1. Zn7PdSb16F64 [C2/m]: rev-vdW-DF2 ΔHf -2.32 eV per atom
2. Ba8Bi4ScGa3O24 [I4/mmm]: r²SCAN ΔHf -2.29 eV per atom
3. Fe5Ga [Cmmm]: r²SCAN ΔHf -0.07 eV per atom
4. Al2NbN4H2 [P6_3/mmc]: r²SCAN ΔHf -1.06 eV per atom
5. Li2GaRhTi2O8 [P4_32_12]: r²SCAN ΔHf -2.47 eV per atom
6. Pr4YAu2Bi [I4/mcm]: r²SCAN+rVV10 ΔHf -0.78 eV per atom
7. ordered In0.5Al0.5N [Pna2_1]: r²SCAN+rVV10 ΔHf -0.90 eV per atom
8. Th2CTe [R-3m]: r²SCAN ΔHf -0.99 eV per atom
9. Ba2Th2SbAs3 [R-3m]: r²SCAN+rVV10 ΔHf -1.47 eV per atom
10. Y2Te2S [R-3m]: rev-vdW-DF2 ΔHf -1.59 eV per atom
11. Ti3Si2B2 [P-6m2]: r²SCAN ΔHf -0.76 eV per atom
12. KY2CuS4 [Cmcm]: r²SCAN ΔHf -1.93 eV per atom
13. MgZnAl2GeTe3 [Pc]: HSE06 ΔHf -0.48 eV per atom
14. CdAs2O6 [P-31m]: r²SCAN+rVV10 ΔHf -1.47 eV per atom
15. Sr4Sm4Ga3AlO16 [P4mm]: rev-vdW-DF2 ΔHf -2.98 eV per atom
16. ordered RbZnSb0.5As0.5 [Pmmn]: r²SCAN+rVV10 ΔHf -0.52 eV per atom